DFT results

Q: What does GLLB-SC give for PbCdSeTe in P3m1, #156?
A: The CBM effective mass is 0.37 mₑ.

Q: What does DFT-LDA give for LaSbO₄ in Cmc2₁, #36?
A: The CBM effective mass is 0.55 mₑ.

Q: What does WC give for LuInScAlO₆ in R3, #146?
A: The CBM effective mass is 0.41 mₑ.

Task: estimate the GGA-PBEsol result for PbZn4S4Se in R3m.
Answer: CBM effective mass 0.98 mₑ

Task: estimate the GLLB-SC result for Mo₄S₄SeTe₃ in Cm, #8 ((100) in-plane biaxial strain of -1.6%).
Answer: CBM effective mass 0.65 mₑ

Task: estimate the GGA-PBEsol result for M'-type LuTaO₄ (under uniaxial strain of +0.5% in the [010] direction).
Answer: CBM effective mass 1.90 mₑ

Task: estimate the AM05 result for TiSiO4 in P2 (remark: doubtful).
Answer: CBM effective mass 5.79 mₑ

Task: estimate the GGA-PBE result for MoWO₆ in P4mm, #99 (under uniaxial strain of -1.2% in the [110] direction) (remark: doubtful: the cells may differ in a second way, such as a distortion that only some of them made, so their differences needn't come from the stated change).
Answer: CBM effective mass 0.32 mₑ

Q: What does DFT-LDA give for InTaCl₈ in P2, #3 (remark: doubtful)?
A: The CBM effective mass is 1.98 mₑ.

Q: What does r²SCAN+D3(BJ) give for InTeI in P21/c (on the lattice of AuTeI)?
A: The CBM effective mass is 0.70 mₑ.

Q: What does LAK give for BaGe₂O₅ in P1̄, #2?
A: The CBM effective mass is 0.34 mₑ.

Task: estimate the r²SCAN result for CaCo₂O₄ in Pmmn, #59 (remark: doubtful).
Answer: CBM effective mass 1.11 mₑ

Task: estimate the DFT-LDA result for W₂Mo₂SeTe₇ in P3m1, #156.
Answer: CBM effective mass 0.55 mₑ

Task: estimate the GGA-PBEsol result for BaPbZr₂O₆ in P4/mmm, #123 (under uniaxial strain of -1.5% in the [110] direction).
Answer: CBM effective mass 0.47 mₑ

Q: What does optB88-vdW give for Al₅Sb₃As₂ in I4̄m2, #119?
A: The CBM effective mass is 0.15 mₑ.

Q: What does GGA-PBE give for Sc₃Y₂Al₃N₈ in Cm, #8 ((010) in-plane biaxial strain of -1.6%)?
A: The CBM effective mass is 0.41 mₑ.